DFT results

| Crystal | Space group | Case | Method | Result |
|---|---|---|---|---|
| NiLuP | #194 | r2SCAN structure | LAK | (ρ₀λ)_a, constant mean free path 16.4 ×10⁻¹⁶ Ω m²; ρλ along the c axis at constant λ 15.9 ×10⁻¹⁶ Ω m²; constant-mean-free-path ρλ (harmonic mean over the three principal axes) 16.2 ×10⁻¹⁶ Ω m² |
| In2Au2Ba | #62 | r2SCAN structure, axes b < a < c | PBEsol | (ρ₀λ)_a, constant mean free path 23.7 ×10⁻¹⁶ Ω m²; resistivity–mean free path product for transport along b, constant-λ approximation 13.7 ×10⁻¹⁶ Ω m²; ρλ along the c axis at constant λ 27.7 ×10⁻¹⁶ Ω m²; constant-mean-free-path ρλ (harmonic mean over the three principal axes) 19.8 ×10⁻¹⁶ Ω m² |